DFT results

Crystal	Symmetry	Functional	Formation energy [eV per atom]
PdRhYZn	F4̄3m	DFT (r2SCAN)	-0.69
AlNa₂O₆Rh₂	C2/m	DFT (r2SCAN)	-1.77
BeZr	Cmcm	DFT (r2SCAN)	-0.09
Li2Co12P7	P-6	DFT (r2SCAN)	-0.54
Cl₈CsH₂Sb	P1̄	r2SCAN+rVV10	-1.13
B₂CrTa	Amm2	DFT (r2SCAN)	-0.57
Al₃C₃Sc₄Ta₂	C2/c	DFT (r2SCAN)	-0.63
Rb2NaAl2(PO4)3	P21/c	DFT (r2SCAN)	-2.72
F₆NaOsTl	P312	DFT (r2SCAN)	-2.19
CaCo3O(PO4)3	P21/m	r2SCAN+U	-2.15
Au₁₅Pd₂Sr₂	R3̄m	DFT (r2SCAN)	-0.32
IrO₁₂Y₆	R3̄	DFT (r2SCAN)	-3.26
AgNiF3	R-3c	r2SCAN+U	-1.86
AlGe₃Ti₂	Amm2	DFT (r2SCAN)	-0.47
Cr₂MnRu	Pmmm	DFT (r2SCAN)	-0.02
Y3MgZn4	R-3m	DFT (r2SCAN)	-0.35